tetragonal Rh<sub>3</sub>Cu<sub>4</sub>(110) (space group I4/mmm), 9.4 Å film | DFT-PBEsol | E<sub>surf</sub> 2.34 J/m^2